{"formula": "Ca2MgMoO6", "sg": "C2/m, No. 12", "xc": "PBEsol", "formation energy [eV/atom]": -2.7}
{"formula": "ZrPt2In5", "sg": "I4/mmm, No. 139", "xc": "PET-OMat-S (machine-learned potential)", "formation energy [eV/atom]": -0.3}
{"formula": "Sn2BiGaSe2S3", "sg": "Cm, No. 8", "xc": "PET-OMat-S (machine-learned potential)", "formation energy [eV/atom]": -0.4}
{"formula": "C5H5NS3", "sg": "P-1, No. 2", "xc": "r2SCAN+D3(BJ)", "formation energy [eV/atom]": 0.0}
{"formula": "CaMg2Hf9P3", "sg": "P-3m1, No. 164", "xc": "r2SCAN", "formation energy [eV/atom]": -0.2}
{"formula": "Hf2CrMn", "sg": "Fm-3m, No. 225", "xc": "r2SCAN", "formation energy [eV/atom]": 0.1}
{"formula": "CdGa4P4Se", "sg": "R3m", "xc": "PBEsol", "formation energy [eV/atom]": -0.4}
{"formula": "Mg3Cu3P4", "sg": "P-43m, No. 215", "xc": "PET-OMat-S (machine-learned potential)", "formation energy [eV/atom]": -0.2}
{"formula": "Mn2Au3Al", "sg": "P4mm, No. 99", "xc": "LDA", "remark": "doubtful: it includes the strain energy of another functional's geometry", "formation energy [eV/atom]": 0.1}
{"formula": "Cu2CdSiS3Se", "sg": "Cm, No. 8", "xc": "revTPSS", "remark": "doubtful: it includes the strain energy of another functional's geometry", "formation energy [eV/atom]": -0.4}
{"formula": "Cs3KAg2P2", "sg": "Pm", "xc": "PET-MAD-S 1.6+D3(BJ) (machine-learned potential)", "formation energy [eV/atom]": -0.4}
{"formula": "PdNi2AsTe", "sg": "P2_1/m, No. 11", "xc": "HSE06", "remark": "doubtful: it includes the strain energy of another functional's geometry", "formation energy [eV/atom]": -0.4}
{"formula": "Pd9SnPb2", "sg": "P-3m1, No. 164", "xc": "r2SCAN+rVV10", "remark": "doubtful: it includes the strain energy of another functional's geometry", "formation energy [eV/atom]": -0.4}
{"formula": "SrNiPdSi", "sg": "P-6m2, No. 187", "xc": "PBEsol", "formation energy [eV/atom]": -0.6}
{"formula": "Mn5Ga", "sg": "Cmmm", "xc": "MACE-MPA-0 (machine-learned potential)", "remark": "doubtful: it relaxed to a cell whose proportions differ from the given one's by over 8%", "formation energy [eV/atom]": -0.1}
{"formula": "V4Ru3Co", "sg": "P4/mmm, No. 123", "xc": "r2SCAN", "remark": "doubtful: it includes the strain energy of another functional's geometry", "formation energy [eV/atom]": -0.3}
{"formula": "ordered Zr0.25Ti0.75Se2", "sg": "R-3m, No. 166", "xc": "SevenNet-l3i5 (machine-learned potential)", "remark": "doubtful: it includes the strain energy of another functional's geometry", "formation energy [eV/atom]": -1.2}
{"formula": "BaBi2HfO6", "sg": "R3", "xc": "WC", "remark": "doubtful: it includes the strain energy of another functional's geometry", "formation energy [eV/atom]": -2.2}
{"formula": "BaCuBiS3", "sg": "P2_1/m, No. 11", "xc": "r2SCAN", "formation energy [eV/atom]": -1.1}
{"formula": "Nb2Sn2S7Se", "sg": "P3m1, No. 156", "xc": "r2SCAN+rVV10", "formation energy [eV/atom]": -0.9}
{"formula": "MgHg2ZnTe4", "sg": "R3m, No. 160", "xc": "r2SCAN", "formation energy [eV/atom]": -0.5}
{"formula": "ZrTiPt2Pd4", "sg": "P4/mmm", "xc": "TM", "remark": "doubtful: it includes the strain energy of another functional's geometry", "formation energy [eV/atom]": -0.8}
{"formula": "Zr2Sn2S5Se3", "sg": "P3m1, No. 156", "xc": "r2SCAN", "remark": "doubtful: it includes the strain energy of another functional's geometry", "formation energy [eV/atom]": -1.1}
{"formula": "BaYSe2Cl", "sg": "P4/mmm, No. 123", "xc": "PBEsol", "formation energy [eV/atom]": -2.0}
{"formula": "Ir4Rh4Zn4Al3Ge", "sg": "P-42m", "xc": "PBEsol", "formation energy [eV/atom]": -0.6}
{"formula": "Cs2FeSe2", "sg": "Ibam, No. 72", "xc": "r2SCAN+rVV10", "remark": "doubtful: it includes the strain energy of another functional's geometry", "formation energy [eV/atom]": -1.1}
{"formula": "BaAgPO4", "sg": "P-42c, No. 112", "xc": "HSE06", "formation energy [eV/atom]": -2.3}
{"formula": "In4GaAs3P2", "sg": "Imm2, No. 44", "xc": "PBEsol", "formation energy [eV/atom]": 0.0}
{"formula": "calcium dioxide", "sg": "Pa-3, No. 205", "xc": "TM", "formation energy [eV/atom]": -2.0, "experiment": "CaO2 (I4/mmm): formation enthalpy -661 kJ/mol (298 K)"}
{"formula": "Ag2F3", "sg": "R-3c", "case": "started as R-3", "xc": "AM05", "remark": "doubtful: it includes the strain energy of another functional's geometry", "formation energy [eV/atom]": -1.0}
{"formula": "Ca3NiN3", "sg": "Cmcm, No. 63", "xc": "r2SCAN", "remark": "doubtful: it includes the strain energy of another functional's geometry", "formation energy [eV/atom]": -0.7}
{"formula": "Y5Pt4", "sg": "C2/m, No. 12", "xc": "r2SCAN", "formation energy [eV/atom]": -1.2}